Relaxed structures from a DFT study of Zr on Sc's site next to interstitial H in Sc2O3 (Ia-3)

They can include metastable forms and reference structures, such as a clean host or a free molecule. Learned potentials proposed many of the starting structures, and made any amorphous part.

A periodic cell (HO96Sc63Zr, charge -2), relaxed in DD-r2SCAN (23.5% exact exchange):
161
Lattice="0 9.7988 9.7988 -9.7988 -9.7988 0 0 -9.7988 9.7988" pbc="T T T"
O -1.494 -1.172 1.072
O -3.844 -3.422 1.192
O -6.07 -5.946 1.42
Sc -0.328 0.009 2.448
Sc -7.258 -7.264 2.55
Sc -4.65 -4.98 2.535
Sc -2.37 -2.555 2.534
O -6.074 -3.688 3.311
O -8.611 -8.712 3.395
O -3.731 -1.075 3.404
O -5.926 -8.361 3.742
O -3.653 -6.457 3.738
O -1.05 -1.434 3.734
O -1.52 1.181 3.834
O -8.371 -6.055 3.858
H -5.937 -5.945 3.851
O -3.498 -3.764 3.888
Sc -4.928 -2.408 4.546
Sc -0.005 2.439 4.557
Zr -2.232 -5.162 4.733
Sc -7.244 -4.617 4.819
Sc -7.35 -9.476 4.911
Sc -2.448 -0.342 4.899
Sc -4.968 -7.217 5.184
Sc -0.126 -2.616 5.155
O -8.266 -10.961 5.975
O -3.385 -8.626 5.954
O -1.043 -6.394 6.018
O -5.956 -3.398 6.047
O -3.394 1.172 5.96
O -8.745 -8.296 6.071
O -6.486 -6.045 6.111
O -1.622 -3.763 6.139
O -3.849 -1.495 6.08
O -1.072 3.385 6.065
O -8.663 -13.657 6.414
O -6.063 -8.704 6.408
O -3.761 -5.942 6.419
O -8.631 -3.846 6.405
O -1.184 -1.094 6.409
Sc -7.373 -12.236 7.328
Sc -9.458 -9.835 7.318
Sc -4.558 -9.777 7.331
Sc -2.494 -7.337 7.317
Sc -7.357 -2.474 7.332
Sc -4.562 0.004 7.348
Sc -0.341 4.9 7.348
Sc -7.358 -7.365 7.384
Sc -5.261 -4.907 7.379
Sc -0.359 -4.893 7.394
Sc -2.469 -2.423 7.393
Sc -2.445 2.45 7.351
O -8.647 -15.774 8.292
O -6.065 -10.86 8.28
O -1.165 -8.73 8.28
O -8.653 -5.967 8.309
O -3.754 -3.826 8.327
O -6.072 -1.065 8.276
O -1.174 1.053 8.266
O -8.739 -11.326 8.636
O -3.834 -8.281 8.635
O -8.734 -1.51 8.626
O -3.838 1.513 8.621
O -1.068 6.414 8.613
O -6.416 -13.534 8.732
O -3.388 -10.962 8.735
O -8.308 -8.655 8.744
O -5.978 -6.417 8.688
O -1.521 -6.065 8.731
O -6.434 -3.732 8.744
O -1.072 -3.382 8.679
O -1.526 3.726 8.735
O -3.416 -1.155 8.755
Sc -4.891 -12.26 9.479
Sc -0.001 -7.353 9.461
Sc -9.797 -7.349 9.462
Sc -4.919 -2.452 9.452
Sc -7.364 -15.042 9.79
Sc -7.346 -10.144 9.786
Sc -2.443 -9.466 9.803
Sc -7.386 -5.251 9.84
Sc -2.461 -4.549 9.81
Sc -7.347 -0.332 9.804
Sc -2.446 0.336 9.78
Sc -2.48 5.234 9.817
Sc -4.91 2.441 10.124
Sc -0.002 7.346 10.136
Sc -4.904 -7.348 10.158
Sc -0.002 -2.451 10.155
O -8.3 -13.526 10.857
O -6.41 -8.63 10.867
O -3.385 -6.065 10.868
O -8.293 -3.722 10.885
O -5.951 -1.494 10.946
O -1.523 -1.18 10.864
O -6.413 1.183 10.882
O -1.055 1.458 10.939
O -3.412 3.699 10.869
O -8.727 -16.204 10.979
O -5.968 -11.289 10.957
O -1.069 -8.281 10.961
O -8.726 -6.439 10.963
O -3.842 -3.385 10.975
O -1.165 5.944 11.228
O -8.646 -10.845 11.291
O -3.73 -8.738 11.312
O -6.059 -5.959 11.334
O -1.173 -3.841 11.323
O -8.619 -1.052 11.3
O -3.739 1.023 11.274
Sc -7.369 -12.215 12.242
Sc -5.239 -9.795 12.249
Sc -7.364 -7.32 12.239
Sc -7.317 -2.448 12.233
Sc -5.245 -0.009 12.246
Sc -0.352 -0.025 12.246
Sc -2.446 2.377 12.205
Sc -9.462 -14.701 12.253
Sc -2.448 -7.352 12.252
Sc -4.54 -4.902 12.259
Sc -2.449 -2.456 12.258
Sc -9.525 -4.774 12.403
O -1.101 3.653 13.065
O -8.624 -8.745 13.179
O -1.188 -5.961 13.18
O -6.021 -3.839 13.185
O -3.723 -1.073 13.187
O -8.72 -13.192 13.527
O -5.96 -8.272 13.539
O -3.835 -6.416 13.541
O -1.056 -1.542 13.534
O -6.428 -10.916 13.627
O -3.374 -3.74 13.642
O -8.583 -3.29 13.555
O -6.386 -1.177 13.631
O -1.493 1.106 13.628
O -8.281 -6.048 13.658
Sc -9.763 -7.399 14.319
Sc -4.894 -2.45 14.349
Sc -7.34 -9.44 14.698
Sc -2.447 -5.254 14.703
Sc -7.338 -4.532 14.701
Sc -2.452 -0.352 14.708
Sc -9.777 -12.277 15.047
Sc -4.901 -7.342 15.051
O -8.281 -10.963 15.757
O -6.41 -6.06 15.766
O -1.514 -3.741 15.76
O -8.735 -8.294 15.862
O -5.965 -3.385 15.863
O -3.837 -1.511 15.865
O -6.068 -8.727 16.215
O -3.739 -5.958 16.214
O -1.158 -1.074 16.212
Sc -9.453 -9.807 17.149
Sc -7.356 -7.341 17.142
Sc -5.256 -4.892 17.152
Sc -2.45 -2.453 17.153
O -3.745 -3.831 18.085
O -5.972 -6.421 18.407
O -8.287 -8.632 18.529

A periodic cell (HO96Sc63Zr, charge +2), relaxed in r2SCAN:
161
Lattice="0 9.8338 9.8338 -9.8338 -9.8338 0 0 -9.8338 9.8338" pbc="T T T"
O -1.516 -1.221 1.06
O -3.876 -3.421 1.175
O -6.088 -5.973 1.531
Sc -7.405 -7.394 2.465
Zr -4.581 -4.913 2.457
Sc -2.515 -2.339 2.48
Sc -0.345 0.004 2.46
O -8.665 -8.774 3.397
O -6.088 -3.859 3.392
O -3.762 -1.048 3.414
O -5.983 -8.303 3.746
O -3.864 -6.401 3.726
O -1.087 -1.531 3.738
O -8.315 -6.09 3.849
O -3.409 -3.737 3.833
O -1.513 1.162 3.854
Sc -4.943 -2.425 4.601
Sc -0.005 2.459 4.571
Sc -7.377 -9.482 4.923
Sc -7.407 -4.574 4.939
Sc -2.45 -0.337 4.943
Sc -2.447 -5.261 4.961
Sc -9.832 -12.293 5.268
Sc -4.936 -7.386 5.284
O -8.32 -11.003 5.979
O -3.404 -8.66 5.977
O -6.439 -6.085 5.986
O -1.528 -3.745 5.981
O -3.402 1.168 5.988
O -8.766 -8.316 6.086
O -1.072 -6.427 6.061
O -5.996 -3.399 6.082
O -3.855 -1.516 6.089
O -1.065 3.401 6.091
O -8.67 -13.68 6.435
O -6.085 -8.763 6.436
O -3.749 -5.981 6.423
O -8.671 -3.851 6.446
O -1.17 -1.068 6.433
Sc -7.388 -12.288 7.372
Sc -9.483 -9.834 7.374
Sc -4.564 -9.829 7.373
Sc -7.382 -7.378 7.376
Sc -2.459 -7.379 7.376
Sc -5.27 -4.917 7.38
Sc -0.353 -4.914 7.38
Sc -7.371 -2.458 7.374
Sc -2.461 -2.457 7.387
Sc -4.575 0 7.379
Sc -2.459 2.448 7.363
Sc -0.352 4.911 7.375
O -8.671 -15.817 8.311
O -6.091 -10.898 8.311
O -1.172 -8.768 8.311
O -8.672 -5.988 8.32
O -3.751 -3.851 8.313
O -6.092 -1.068 8.316
O -1.169 1.066 8.318
O -8.77 -11.351 8.664
O -3.842 -8.316 8.663
O -5.982 -6.437 8.663
O -1.068 -3.4 8.662
O -8.776 -1.523 8.671
O -3.854 1.516 8.665
O -1.088 6.419 8.724
O -6.445 -13.581 8.763
O -3.407 -11.005 8.773
O -8.317 -8.665 8.768
O -1.52 -6.089 8.757
O -6.442 -3.748 8.769
O -3.402 -1.169 8.767
O -1.536 3.742 8.763
Sc -4.952 -12.27 9.459
Sc -9.828 -7.382 9.48
Sc -0.006 -7.38 9.481
Sc -4.914 -2.462 9.486
Sc -2.516 5.246 9.72
Sc -7.406 -15.097 9.814
Sc -7.383 -10.185 9.826
Sc -2.462 -9.484 9.825
Sc -7.362 -5.28 9.82
Sc -2.46 -4.569 9.836
Sc -7.364 -0.341 9.831
Sc -2.454 0.342 9.824
Sc -4.906 -7.373 10.184
Sc -0.008 -2.46 10.181
Sc -9.785 -2.425 10.152
Sc -4.932 2.424 10.16
O -8.316 -13.58 10.904
O -6.429 -8.672 10.896
O -3.392 -6.093 10.903
O -8.355 -3.752 10.9
O -1.516 -1.166 10.901
O -6.435 1.177 10.897
O -3.412 3.758 10.901
O -8.768 -16.272 11
O -5.987 -11.363 11.004
O -1.064 -8.341 11.002
O -8.736 -6.456 11.004
O -3.849 -3.4 11.003
O -5.981 -1.511 11.004
O -1.069 1.525 11.006
O -3.745 -8.781 11.35
O -8.66 -1.063 11.345
O -8.666 -10.897 11.353
O -6.082 -5.986 11.353
O -1.169 -3.849 11.351
O -3.745 1.074 11.351
O -1.273 5.839 11.466
H -1.59 5.136 12.1
Sc -9.489 -14.752 12.293
Sc -7.409 -12.274 12.289
Sc -5.28 -9.825 12.284
Sc -7.348 -7.406 12.284
Sc -2.459 -7.379 12.297
Sc -9.315 -4.96 12.329
Sc -4.56 -4.919 12.293
Sc -2.458 -2.46 12.291
Sc -7.356 -2.439 12.3
Sc -5.265 0 12.3
Sc -0.348 -0.007 12.294
Sc -2.446 2.409 12.28
O -8.665 -8.769 13.235
O -1.17 -5.988 13.235
O -6.083 -3.845 13.228
O -3.745 -1.06 13.234
O -1.182 3.92 13.171
O -8.768 -13.234 13.589
O -5.98 -8.327 13.582
O -3.848 -6.439 13.586
O -8.743 -3.396 13.587
O -1.065 -1.506 13.586
O -6.441 -11.011 13.689
O -8.292 -6.098 13.695
O -3.393 -3.745 13.688
O -6.433 -1.163 13.682
O -1.521 1.195 13.684
Sc -9.821 -7.383 14.402
Sc -4.909 -2.458 14.398
Sc -7.377 -9.484 14.756
Sc -2.461 -5.266 14.753
Sc -7.353 -4.549 14.772
Sc -2.462 -0.349 14.752
Sc -4.916 -7.374 15.103
Sc -0.005 -2.454 15.106
O -8.318 -11.001 15.826
O -6.437 -6.085 15.822
O -1.519 -3.744 15.841
O -8.777 -8.308 15.913
O -5.984 -3.393 15.92
O -3.844 -1.515 15.923
O -6.092 -8.766 16.271
O -3.751 -5.986 16.277
O -1.171 -1.064 16.276
Sc -9.484 -9.824 17.203
Sc -7.378 -7.378 17.208
Sc -5.285 -4.923 17.199
Sc -2.459 -2.438 17.202
O -3.766 -3.842 18.134
O -5.994 -6.434 18.508
O -8.318 -8.667 18.595

A periodic cell (HO96Sc63Zr), relaxed in r2SCAN:
161
Lattice="0 9.8338 9.8338 -9.8338 -9.8338 0 0 -9.8338 9.8338" pbc="T T T"
O -1.51 -1.181 1.056
O -3.849 -3.422 1.159
O -6.09 -5.984 1.522
Sc -2.426 -2.511 2.444
Sc -7.377 -7.378 2.463
Sc -4.564 -4.933 2.453
Sc -0.343 -0.003 2.457
O -3.768 -1.226 3.298
O -8.65 -8.768 3.398
O -6.089 -3.845 3.395
O -3.855 -6.45 3.75
O -1.093 -1.512 3.74
O -5.985 -8.315 3.753
O -8.318 -6.08 3.849
O -3.392 -3.79 3.85
O -1.458 1.17 3.862
Sc -9.826 -7.371 4.575
Sc -4.903 -2.512 4.566
Sc -2.551 -0.295 4.846
Sc -7.376 -9.483 4.92
Sc -2.46 -5.282 4.922
Sc -7.383 -4.566 4.918
Sc -4.919 -7.381 5.272
Sc -0.02 -2.438 5.266
O -8.318 -11.001 5.989
O -3.399 -8.667 5.986
O -6.439 -6.088 5.981
O -1.523 -3.748 5.982
O -8.765 -8.315 6.095
O -1.068 -6.436 6.091
O -5.985 -3.407 6.084
O -3.865 -1.504 6.053
O -3.322 1.159 6.12
O -1.059 3.411 6.095
O -8.668 -13.679 6.437
O -6.086 -8.771 6.441
O -3.751 -5.988 6.439
O -8.663 -3.844 6.435
O -1.181 -1.053 6.425
Sc -7.377 -12.295 7.377
Sc -9.495 -9.838 7.372
Sc -4.566 -9.835 7.376
Sc -7.378 -7.379 7.373
Sc -2.459 -7.374 7.374
Sc -5.268 -4.916 7.372
Sc -0.351 -4.911 7.376
Sc -7.37 -2.452 7.373
Sc -2.453 -2.441 7.355
Sc -4.551 0.004 7.396
Sc -2.45 2.472 7.409
Sc -0.346 4.921 7.375
O -8.661 -15.818 8.314
O -6.084 -10.902 8.333
O -1.163 -8.764 8.312
O -8.66 -5.984 8.308
O -3.748 -3.848 8.309
O -6.085 -1.068 8.319
O -1.157 1.07 8.339
O -8.763 -11.348 8.673
O -3.847 -8.312 8.652
O -5.983 -6.43 8.658
O -1.069 -3.392 8.663
O -8.763 -1.519 8.66
O -3.849 1.522 8.703
O -1.068 6.442 8.657
O -6.432 -13.582 8.771
O -3.397 -11.007 8.764
O -8.297 -8.662 8.784
O -1.517 -6.085 8.768
O -6.437 -3.744 8.761
O -3.394 -1.17 8.763
O -1.5 3.758 8.784
Sc -4.911 -12.297 9.489
Sc 0.001 -7.373 9.49
Sc -4.913 -2.458 9.479
Sc 0 2.457 9.483
Sc -7.372 -15.103 9.831
Sc -7.369 -10.185 9.838
Sc -2.434 -9.492 9.809
Sc -7.383 -5.253 9.824
Sc -2.458 -4.568 9.833
Sc -7.371 -0.351 9.835
Sc -2.457 0.354 9.843
Sc -2.462 5.263 9.822
Sc -4.912 -7.343 10.156
Sc -9.827 -2.458 10.174
Sc -0.001 -2.457 10.187
Sc -4.919 2.454 10.197
O -8.304 -13.574 10.909
O -6.411 -8.66 10.939
O -3.405 -6.1 10.906
O -8.311 -3.74 10.9
O -1.517 -1.172 10.901
O -6.439 1.168 10.907
O -3.399 3.741 10.901
O -8.769 -16.265 11.005
O -5.948 -11.312 11.044
O -1.081 -8.32 11.012
O -8.791 -6.41 10.992
O -3.847 -3.398 10.998
O -5.98 -1.52 11.004
O -1.067 1.52 11.01
O -3.749 -8.788 11.283
O -6.102 -5.974 11.338
O -8.661 -1.065 11.348
O -1.159 5.962 11.327
O -8.656 -10.898 11.361
O -1.167 -3.851 11.351
O -3.749 1.062 11.367
Sc -9.49 -14.756 12.294
Sc -7.375 -12.292 12.29
Sc -7.441 -7.336 12.273
Sc -9.489 -4.901 12.297
Sc -4.573 -4.905 12.288
Sc -7.377 -2.456 12.296
Sc -2.462 -2.459 12.294
Sc -5.272 -0.002 12.297
Sc -0.365 -0.001 12.296
Sc -2.464 2.455 12.294
Zr -5.209 -9.729 12.417
Sc -2.5 -7.42 12.359
O -8.706 -8.759 13.229
O -1.182 -5.995 13.234
O -6.092 -3.847 13.233
O -3.751 -1.067 13.232
O -1.176 3.851 13.233
O -8.763 -13.222 13.581
O -6.135 -8.243 13.582
O -3.866 -6.375 13.579
O -8.776 -3.386 13.581
O -1.071 -1.52 13.584
O -6.406 -10.963 13.712
H -3.935 -8.849 13.727
O -8.339 -6.074 13.681
O -3.397 -3.732 13.684
O -6.438 -1.168 13.687
O -1.535 1.168 13.688
Sc -4.92 -2.458 14.399
Sc -0.02 2.464 14.397
Sc -7.428 -9.458 14.778
Sc -2.46 -5.258 14.755
Sc -7.373 -4.572 14.759
Sc -2.465 -0.354 14.753
Sc -4.831 -7.467 15.059
Sc -0.006 -2.455 15.105
O -8.322 -10.999 15.817
O -6.428 -6.098 15.806
O -1.518 -3.742 15.815
O -8.774 -8.307 15.926
O -5.986 -3.4 15.921
O -3.855 -1.518 15.92
O -6.066 -8.782 16.246
O -3.744 -6.004 16.261
O -1.171 -1.063 16.273
Sc -9.482 -9.832 17.218
Sc -7.354 -7.365 17.199
Sc -5.268 -4.936 17.19
Sc -2.463 -2.461 17.207
O -3.749 -3.853 18.138
O -5.981 -6.439 18.5
O -8.311 -8.664 18.601

A periodic cell (HO96Sc63Zr, charge -2), relaxed in r2SCAN:
161
Lattice="0 9.8338 9.8338 -9.8338 -9.8338 0 0 -9.8338 9.8338" pbc="T T T"
O -1.496 -1.176 1.072
O -3.863 -3.438 1.197
O -6.093 -5.964 1.423
Sc -4.664 -4.999 2.541
Sc -2.376 -2.568 2.547
Sc -0.33 0.009 2.457
Sc -7.278 -7.284 2.566
O -6.096 -3.706 3.321
O -8.64 -8.745 3.408
O -3.745 -1.075 3.419
O -1.051 -1.441 3.748
O -5.945 -8.394 3.755
O -3.674 -6.484 3.751
O -8.404 -6.077 3.876
H -5.968 -5.975 3.857
O -3.511 -3.778 3.905
O -1.526 1.187 3.85
Sc -4.945 -2.415 4.561
Sc -0.007 2.447 4.572
Zr -2.251 -5.192 4.755
Sc -7.269 -4.63 4.833
Sc -7.378 -9.509 4.928
Sc -2.458 -0.344 4.916
Sc -4.992 -7.244 5.206
Sc -0.123 -2.614 5.185
O -8.296 -11.003 5.993
O -3.397 -8.655 5.973
O -1.046 -6.419 6.042
O -3.405 1.178 5.979
O -8.779 -8.325 6.096
O -6.509 -6.067 6.129
O -5.975 -3.409 6.069
O -3.864 -1.502 6.104
O -1.074 3.397 6.089
O -1.627 -3.775 6.151
O -8.693 -13.705 6.439
O -6.087 -8.737 6.432
O -3.771 -5.958 6.438
O -8.66 -3.862 6.429
O -1.187 -1.094 6.434
Sc -9.49 -9.868 7.347
Sc -2.504 -7.366 7.344
Sc -7.398 -12.279 7.355
Sc -4.573 -9.813 7.358
Sc -7.385 -7.392 7.411
Sc -5.281 -4.923 7.405
Sc -0.362 -4.912 7.42
Sc -7.384 -2.483 7.358
Sc -2.476 -2.431 7.419
Sc -4.577 0.004 7.374
Sc -2.453 2.46 7.378
Sc -0.344 4.919 7.374
O -8.676 -15.828 8.32
O -6.088 -10.896 8.309
O -1.171 -8.763 8.309
O -8.681 -5.986 8.337
O -6.095 -1.067 8.305
O -1.18 1.055 8.295
O -3.764 -3.842 8.355
O -1.069 6.438 8.642
O -8.773 -11.366 8.665
O -3.85 -8.31 8.663
O -5.996 -6.441 8.716
O -1.072 -3.394 8.706
O -8.767 -1.516 8.656
O -3.854 1.519 8.651
O -6.439 -13.581 8.766
O -3.4 -11.004 8.769
O -8.336 -8.684 8.778
O -1.527 -6.088 8.764
O -6.457 -3.745 8.776
O -3.427 -1.161 8.789
O -1.532 3.739 8.769
Sc -4.907 -12.305 9.513
Sc -9.831 -7.374 9.494
Sc 0 -7.379 9.495
Sc -4.936 -2.461 9.484
Sc -7.392 -15.096 9.824
Sc -7.371 -10.182 9.821
Sc -2.45 -9.5 9.839
Sc -2.47 -4.564 9.845
Sc -7.373 -0.334 9.84
Sc -2.454 0.338 9.815
Sc -7.411 -5.272 9.873
Sc -2.489 5.254 9.852
Sc -4.921 -7.375 10.196
Sc -0.002 -2.459 10.192
Sc -4.928 2.448 10.161
Sc -0.003 7.374 10.172
O -8.329 -13.572 10.893
O -6.433 -8.659 10.903
O -3.397 -6.089 10.904
O -8.321 -3.735 10.92
O -1.529 -1.186 10.901
O -6.436 1.189 10.92
O -3.423 3.71 10.906
O -8.759 -16.261 11.021
O -5.987 -11.33 10.999
O -1.07 -8.309 11.002
O -8.76 -6.463 11.003
O -3.858 -3.397 11.016
O -5.97 -1.501 10.987
O -1.055 1.466 10.98
O -8.675 -10.881 11.332
O -8.646 -1.054 11.341
O -3.749 1.024 11.315
O -1.169 5.962 11.269
O -3.741 -8.772 11.352
O -6.082 -5.979 11.374
O -1.179 -3.857 11.363
Sc -2.454 2.386 12.247
Sc -9.496 -14.754 12.295
Sc -7.397 -12.258 12.285
Sc -5.258 -9.83 12.294
Sc -2.457 -7.379 12.296
Sc -7.39 -7.347 12.281
Sc -4.555 -4.919 12.302
Sc -7.345 -2.458 12.278
Sc -2.458 -2.465 12.302
Sc -5.265 -0.011 12.289
Sc -0.355 -0.025 12.29
Sc -9.548 -4.794 12.436
O -1.106 3.676 13.115
O -8.653 -8.778 13.225
O -1.194 -5.98 13.226
O -6.046 -3.856 13.232
O -3.735 -1.075 13.234
O -8.752 -13.238 13.575
O -5.979 -8.302 13.586
O -3.852 -6.44 13.587
O -8.622 -3.304 13.603
O -1.057 -1.548 13.58
O -6.453 -10.958 13.678
O -8.309 -6.071 13.706
O -3.386 -3.752 13.692
O -6.411 -1.185 13.682
O -1.5 1.114 13.679
Sc -9.795 -7.426 14.369
Sc -4.912 -2.459 14.399
Sc -7.366 -9.472 14.751
Sc -2.456 -5.274 14.756
Sc -7.366 -4.546 14.755
Sc -2.461 -0.354 14.762
Sc -9.812 -12.32 15.102
Sc -4.919 -7.368 15.106
O -8.311 -11.004 15.811
O -6.435 -6.083 15.82
O -1.521 -3.753 15.813
O -8.769 -8.323 15.92
O -5.985 -3.396 15.921
O -3.853 -1.517 15.923
O -6.091 -8.76 16.273
O -3.752 -5.977 16.273
O -1.165 -1.075 16.271
Sc -9.485 -9.842 17.211
Sc -7.381 -7.368 17.204
Sc -5.277 -4.909 17.213
Sc -2.459 -2.462 17.215
O -3.756 -3.847 18.148
O -5.992 -6.445 18.471
O -8.316 -8.661 18.599
